1. Cs3 O4 Re1 in #44, Cr(Re), 1 out of 4: DFT-PBEsol total spin moment ms of the cell 1 μ_B, largest on-site spin moment 0.736 μ_B
2. Ba2ZnIn, (110) film, about 14 Å thick, with Ca for the outermost Ba: DFT-PBEsol average nearest-neighbor distance ⟨dNN⟩ 3.295 Å, out-of-plane distance between the outermost atoms 11.26 Å, substituent–host nearest-neighbor distance in the film 3.154 Å
3. 1T-platinum(IV) selenide in #164, Pb(Pt), 1 out of 9: r2SCAN+D3(BJ) average DOS within approximately ±0.4 eV of the Fermi level 0.124 states/eV per atom
4. I6 Se2 Sr6 Te1 in #12: rMS-RPBEl (remark: doubtful) electron effective mass m* 0.77 m₀
5. A-type samarium sesquioxide: DFT-PBEsol theoretical band gap 0.00 eV [expt.: Sm2O3 (phase not stated): band gap 4.9 eV]
6. Ge1 Si2 Ti3 Zr3 in #189: DFT-PBEsol heat of formation -0.83 eV atom⁻¹
7. In2Se in Cmcm: DFT-r2SCAN average DOS within approximately ±0.2 eV of the Fermi level 0.221 states/eV per atom
8. Al1 Mo1 Ni2 in #123, (110)-oriented surface, t_film = 5.7 Å: DFT-PBEsol WF 4.61 eV
9. Ag1 Cu2 Mg3 in #123, (110)-oriented surface, t_film = 4.4 Å: DFT-r2SCAN (remark: doubtful) average DOS within approximately ±0.2 eV of the Fermi level 0.462 states/eV per atom
10. Cu2 La2 O5 in #55: DFT-PBEsol average DOS within approximately ±0.4 eV of the Fermi level 0.246 states/eV per atom
11. W5Ir4Ni in P4/mmm: PET-OMat-S (machine-learned potential) atomic volume 14.8 Å³ per atom
12. Ag3 Hg1 Nb6 in #38: DFT-PBEsol K0 160 GPa
13. Ag2 Au1 In1 in #139, Mg(Ag), 1 out of 18: DFT-HSE06 (remark: doubtful) substitution energy -0.59 eV
14. Hf4 S2 Se5 Te1 in #6, Bi(Se) (site 4 of 5), 1 out of 20: DFT-r2SCAN (remark: doubtful: it includes the strain energy of another functional's geometry) substitution energy 3.19 eV
15. lutetium orthotantalate (LuTaO₄) in #12: DFT-r2SCAN (remark: doubtful) orientationally averaged effective hole mass (harmonic average) 5.752 m₀
16. Mn5 Nb4 V1 in #123, (110)-oriented surface, t_film = 6.3 Å: DFT-r2SCAN (remark: doubtful) theoretical band gap 0.00 eV
17. Al2 Cr1 in #141, (001)-oriented surface, t_film = 17.3 Å: HISS average DOS within approximately ±0.2 eV of the Fermi level 0.281 states/eV per atom, spin polarization near the Fermi level -23.96 %, largest on-site spin moment 3.929 μ_B
18. Ga1 Mg1 Zn1 in #187, (11-20)-oriented surface, t_film = 10.8 Å: HSEsol WF 4.30 eV
19. I4 Mo1 O1 Tl1 in #5: r2SCAN+rVV10 (remark: not the ground state) heat of formation -1.01 eV atom⁻¹
20. Hf1 Se10 Sn4 in #164: rVV10 heat of formation -0.49 eV atom⁻¹
21. Pt9 Y1 Zr2 in #123, W(Zr), 1 out of 4: r2SCAN+SOC average DOS within approximately ±0.4 eV of the Fermi level 0.281 states/eV per atom
22. alpha-thorium chloride, (110)-oriented surface, t_film = 9.1 Å: HISS+SOC theoretical minimum direct energy gap 6.299 eV
23. Mg2 Sc1 Zn1 in #99: DFT-r2SCAN atomic volume 20.4 Å³ per atom
24. PdCu3 in I4/mmm, (100) surface, 7.4 Å film: DFT-r2SCAN WF 4.67 eV
25. Co1 H3 Sc1 in #63, (100)-oriented surface, t_film = 3.4 Å: PET-OMat-S (machine-learned potential) surface energy 1.21 J/m2
26. Ag1 C1 Ru1 Y2 in #123, Pt(Ag), 1 out of 6: optB88-vdW (remark: doubtful: it includes the strain energy of another functional's geometry) substitution energy -1.32 eV
27. H2 Li1 N1 in #15, nanosheet, 3 ML: r2SCAN+D3(BJ) EA 1.29 eV
28. B2 Co1 La1 Ru1 in #119, (100)-oriented surface, t_film = 7.5 Å: DFT-r2SCAN surface energy 2.19 J/m2
29. Ta2 V1 W3 in #123, (110)-oriented surface, t_film = 4.5 Å: DFT-r2SCAN average DOS within approximately ±0.2 eV of the Fermi level 1.256 states/eV per atom
30. Pd4 Rh1 Ti5 in #123: DFT-r2SCAN heat of formation -0.58 eV atom⁻¹
31. As2 Ga3 In2 P3 in #8, Mg(Ga) (site 2 of 3), 1 out of 9: PET-OMAD-S+D3(BJ) (machine-learned potential) substitution energy 0.17 eV
32. Ga2 In1 Sb3 in #20: DFT-PBEsol (remark: without LO-TO splitting) highest-frequency Γ mode without LO–TO splitting 169 cm-1